Computed values

At the DFT-LDA level, polar orthorhombic (Pca21) HfO2 with Ba on 3.12% of the cation sites and compensating vacancies on 1.56% of the O sites (lattice-matched to the polar phase's (001) plane under 0% biaxial strain, own minimum-energy orientation, cation disorder from a single Hf31BaO63 SQS) (remark: not checked against measurements) shows an energy difference from the polar Pca2_1 film, E − E_film(Pca2_1) of 0.0 meV per formula unit.
According to r2SCAN meta-GGA, antipolar orthorhombic (Pbca) ZrO2 doped with 3.12 cat.% Sr, charge-compensated by oxygen vacancies on 1.56% of the O sites (lattice-matched to the polar phase's (001) plane under -3% biaxial strain, own minimum-energy orientation, cation disorder from a single Zr31SrO63 SQS) (remark: not checked against measurements) has an energy difference from the polar Pca2_1 film, E − E_film(Pca2_1) of -78.9 meV per formula unit.
According to DFT (PBEsol), polar orthorhombic (Pca21) ZrO2 with Ba on 3.12% of the cation sites and compensating vacancies on 1.56% of the O sites (lattice-matched to the polar phase's (111) plane under +1% biaxial strain, own minimum-energy orientation, cation disorder from a single Zr31BaO63 SQS) (remark: not checked against measurements) has an energy difference from the polar Pca2_1 film, E − E_film(Pca2_1) of 0.0 meV per formula unit.
According to HSE06 on r²SCAN+rVV10 geometries, monoclinic P21/c Hf0.5Zr0.5O2 (lattice-matched to the polar phase's (111) plane under -2% biaxial strain, own minimum-energy orientation, cation disorder from a single Hf16Zr16O64 SQS) (remark: not checked against measurements; the monoclinic phase is strongly distorted) has an energy difference from the polar Pca2_1 film, E − E_film(Pca2_1) of -21.0 meV per formula unit.
According to DFT (PBEsol), scandium-doped o-Hf0.5Zr0.5O2 (Pbcn), dopant content 6.25% of cation sites, compensating oxygen-vacancy content 1.56% of oxygen sites (lattice-matched to the polar phase's (001) plane under -3% biaxial strain, own minimum-energy orientation, cation disorder from a single Hf15Zr15Sc2O63 SQS) (remark: not checked against measurements) has an energy difference from the polar Pca2_1 film, E − E_film(Pca2_1) of 42.3 meV per formula unit.
At the r2SCAN meta-GGA level, monoclinic (P21/c) ZrO2 with Sc on 6.25% of the cation sites and compensating vacancies on 1.56% of the O sites (clamped to the polar phase's (111) plane at +3% biaxial strain, in its own lowest orientation, one quasi-random Zr30Sc2O63 cell) (remark: not checked against measurements; the polar phase is strongly distorted) shows an energy difference from the polar Pca2_1 film, E − E_film(Pca2_1) of -38.7 meV per formula unit.
At the DFT (PBEsol) level, Mg-doped tetragonal (P42/nmc) HfO2 with Mg on 3.12% of cation sites and compensating vacancies on 1.56% of O sites (lattice-matched to the polar phase's (111) plane under -1% biaxial strain, own minimum-energy orientation, cation disorder from a single Hf31MgO63 SQS) (remark: the same calculation in r2SCAN+rVV10 missed its lab check; the tetragonal cell is distorted, and is tetragonal only on average) shows an energy difference from the polar Pca2_1 film, E − E_film(Pca2_1) of 45.1 meV per formula unit.
At the r²SCAN+rVV10 level, antipolar orthorhombic (Pbca) Hf0.5Zr0.5O2 doped with 6.25 cat.% Y, charge-compensated by oxygen vacancies on 1.56% of the O sites (lattice-matched to the polar phase's (111) plane under -1% biaxial strain, own minimum-energy orientation, cation disorder from a single Hf15Zr15Y2O63 SQS) (remark: not checked against measurements) shows an energy difference from the polar Pca2_1 film, E − E_film(Pca2_1) of -13.3 meV per formula unit.
According to DFT-LDA, La-doped tetragonal (P42/nmc) Hf0.5Zr0.5O2 with La on 6.25% of cation sites and compensating vacancies on 1.56% of O sites (lattice-matched to the polar phase's (111) plane under -2% biaxial strain, own minimum-energy orientation, cation disorder from a single Hf15Zr15La2O63 SQS) (remark: the same calculation in r2SCAN+rVV10 missed its lab check; the tetragonal cell is distorted, and is tetragonal only on average) has an energy difference from the polar Pca2_1 film, E − E_film(Pca2_1) of -18.9 meV per formula unit.
According to HSE06 on r²SCAN+rVV10 geometries, polar orthorhombic (Pca21) HfO2 with uncompensated vacancies on 1.56% of the O sites (clamped to the polar phase's (111) plane at +2% biaxial strain, in its own lowest orientation, Hf32O63 cell) (remark: not checked against measurements) has an energy difference from the polar Pca2_1 film, E − E_film(Pca2_1) of -0.1 meV per formula unit.
According to r²SCAN+rVV10, polar orthorhombic (Pca21) ZrO2 with Mg on 3.12% of the cation sites and compensating vacancies on 1.56% of the O sites (lattice-matched to the polar phase's (111) plane under 0% biaxial strain, own minimum-energy orientation, cation disorder from a single Zr31MgO63 SQS) (remark: not checked against measurements) has an energy difference from the polar Pca2_1 film, E − E_film(Pca2_1) of 0.0 meV per formula unit.
At the HSE06 on r²SCAN+rVV10 geometries level, the tetragonal polymorph of Hf0.5Zr0.5O2 (P42/nmc) with cerium replacing 6.25% of the host cations (lattice-matched to the polar phase's (111) plane under 0% biaxial strain, own minimum-energy orientation, cation disorder from a single Hf15Zr15Ce2O64 SQS) (remark: the same calculation in r2SCAN+rVV10 missed its lab check) shows an energy difference from the polar Pca2_1 film, E − E_film(Pca2_1) of 44.3 meV per formula unit.
At the RPA@r²SCAN on r²SCAN+rVV10 geometries level, tetragonal P42/nmc ZrO2 (epitaxially strained to the (001) plane of the polar phase at +1% biaxial strain, in its own lowest-energy orientation) (remark: the same calculation in r2SCAN+rVV10 missed its lab check) shows an energy difference from the polar Pca2_1 film, E − E_film(Pca2_1) of 41.8 meV per formula unit.
At the DFT (PBEsol) level, tetragonal (P42/nmc) HfO2 (clamped to the polar phase's (011) plane at -1% biaxial strain, in its own lowest orientation) (remark: the same calculation in r2SCAN+rVV10 missed its lab check; the tetragonal cell is distorted, and is tetragonal only on average) shows an energy difference from the polar Pca2_1 film, E − E_film(Pca2_1) of 57.2 meV per formula unit.
According to HSE06 on r²SCAN+rVV10 geometries, polar orthorhombic (Pca21) Hf0.5Zr0.5O2 with Gd on 6.25% of the cation sites and compensating vacancies on 1.56% of the O sites (lattice-matched to the polar phase's (111) plane under +3% biaxial strain, own minimum-energy orientation, cation disorder from a single Hf15Zr15Gd2O63 SQS) (remark: not checked against measurements) has an energy difference from the polar Pca2_1 film, E − E_film(Pca2_1) of 0.0 meV per formula unit.
At the DFT (PBEsol) level, Al-doped tetragonal (P42/nmc) HfO2 with Al on 6.25% of cation sites and compensating vacancies on 1.56% of O sites (lattice-matched to the polar phase's (111) plane under +1% biaxial strain, own minimum-energy orientation, cation disorder from a single Hf30Al2O63 SQS) (remark: the same calculation in r2SCAN+rVV10 missed its lab check; the tetragonal cell is distorted, and is tetragonal only on average) shows an energy difference from the polar Pca2_1 film, E − E_film(Pca2_1) of 26.8 meV per formula unit.
At the HSE06 on r²SCAN+rVV10 geometries level, monoclinic (P21/c) ZrO2 with Ca on 3.12% of the cation sites and compensating vacancies on 1.56% of the O sites (clamped to the polar phase's (001) plane at +2% biaxial strain, in its own lowest orientation, one quasi-random Zr31CaO63 cell) (remark: not checked against measurements) shows an energy difference from the polar Pca2_1 film, E − E_film(Pca2_1) of -93.0 meV per formula unit.
According to HSE06 on r²SCAN+rVV10 geometries, Sr-doped monoclinic HfO2 (P21/c) with Sr on 3.12% of cation sites and charge-compensating vacancies on 1.56% of O sites (lattice-matched to the polar phase's (001) plane under -1% biaxial strain, own minimum-energy orientation, cation disorder from a single Hf31SrO63 SQS) (remark: not checked against measurements) has an energy difference from the polar Pca2_1 film, E − E_film(Pca2_1) of -42.2 meV per formula unit.
At the r²SCAN+rVV10 level, Ca-doped monoclinic Hf0.5Zr0.5O2 (P21/c) with Ca on 3.12% of cation sites and charge-compensating vacancies on 1.56% of O sites (lattice-matched to the polar phase's (111) plane under +1% biaxial strain, own minimum-energy orientation, cation disorder from a single Zr16Hf15CaO63 SQS) (remark: not checked against measurements) shows an energy difference from the polar Pca2_1 film, E − E_film(Pca2_1) of 28.7 meV per formula unit.
At the DFT-LDA level, antipolar orthorhombic (Pbca) Hf0.5Zr0.5O2 doped with 6.25 cat.% Al, charge-compensated by oxygen vacancies on 1.56% of the O sites (lattice-matched to the polar phase's (111) plane under -1% biaxial strain, own minimum-energy orientation, cation disorder from a single Hf15Zr15Al2O63 SQS) (remark: not checked against measurements) shows an energy difference from the polar Pca2_1 film, E − E_film(Pca2_1) of -2.6 meV per formula unit.
According to r²SCAN+rVV10, polar orthorhombic (Pca21) ZrO2 with Gd on 6.25% of the cation sites and compensating vacancies on 1.56% of the O sites (lattice-matched to the polar phase's (001) plane under +1% biaxial strain, own minimum-energy orientation, cation disorder from a single Zr30Gd2O63 SQS) (remark: not checked against measurements) has an energy difference from the polar Pca2_1 film, E − E_film(Pca2_1) of -5.3 meV per formula unit.
According to r²SCAN+rVV10, Ga-doped tetragonal (P42/nmc) Hf0.5Zr0.5O2 with Ga on 6.25% of cation sites and compensating vacancies on 1.56% of O sites (lattice-matched to the polar phase's (111) plane under 0% biaxial strain, own minimum-energy orientation, cation disorder from a single Hf15Zr15Ga2O63 SQS) (remark: this method missed its lab check; the tetragonal cell is distorted, and is tetragonal only on average) has an energy difference from the polar Pca2_1 film, E − E_film(Pca2_1) of 13.7 meV per formula unit.
At the DFT (PBEsol) level, orthorhombic antipolar ZrO2 (space group No. 61, Pbca) containing silicon on 6.25% of its cation sites (lattice-matched to the polar phase's (001) plane under -2% biaxial strain, own minimum-energy orientation, cation disorder from a single Zr30Si2O64 SQS) (remark: not checked against measurements) shows an energy difference from the polar Pca2_1 film, E − E_film(Pca2_1) of 3.2 meV per formula unit.
At the DFT-LDA level, polar orthorhombic (Pca21) HfO2 with Sc on 6.25% of the cation sites and compensating vacancies on 1.56% of the O sites (clamped to the polar phase's (001) plane at -3% biaxial strain, in its own lowest orientation, one quasi-random Hf30Sc2O63 cell) (remark: not checked against measurements) shows an energy difference from the polar Pca2_1 film, E − E_film(Pca2_1) of -64.2 meV per formula unit.
According to r2SCAN meta-GGA, Ti-doped polar orthorhombic HfO2 (Pca2₁) with Ti on 6.25% of cation sites (lattice-matched to the polar phase's (001) plane under -2% biaxial strain, own minimum-energy orientation, cation disorder from a single Hf30Ti2O64 SQS) (remark: not checked against measurements) has an energy difference from the polar Pca2_1 film, E − E_film(Pca2_1) of -18.5 meV per formula unit.
According to HSE06 on r²SCAN+rVV10 geometries, antipolar orthorhombic (Pbca) ZrO2 with Ti on 6.25% of the cation sites (clamped to the polar phase's (111) plane at -3% biaxial strain, in its own lowest orientation, one quasi-random Zr30Ti2O64 cell) (remark: not checked against measurements) has an energy difference from the polar Pca2_1 film, E − E_film(Pca2_1) of -19.8 meV per formula unit.
According to r²SCAN+rVV10, Hf0.5Zr0.5O2 with the monoclinic P21/c structure and 6.25% cationic substitution by Ge (lattice-matched to the polar phase's (001) plane under -3% biaxial strain, own minimum-energy orientation, cation disorder from a single Hf15Zr15Ge2O64 SQS) (remark: not checked against measurements) has an energy difference from the polar Pca2_1 film, E − E_film(Pca2_1) of -41.8 meV per formula unit.
At the DFT (PBEsol) level, antipolar orthorhombic (Pbca) ZrO2 with Y on 6.25% of the cation sites and compensating vacancies on 1.56% of the O sites (clamped to the polar phase's (001) plane at -3% biaxial strain, in its own lowest orientation, one quasi-random Zr30Y2O63 cell) (remark: not checked against measurements) shows an energy difference from the polar Pca2_1 film, E − E_film(Pca2_1) of -75.6 meV per formula unit.
At the DFT (PBEsol) level, Ca-doped monoclinic HfO2 (P21/c) with Ca on 3.12% of cation sites and charge-compensating vacancies on 1.56% of O sites (lattice-matched to the polar phase's (111) plane under -1% biaxial strain, own minimum-energy orientation, cation disorder from a single Hf31CaO63 SQS) (remark: not checked against measurements; the monoclinic phase is strongly distorted) shows an energy difference from the polar Pca2_1 film, E − E_film(Pca2_1) of 24.6 meV per formula unit.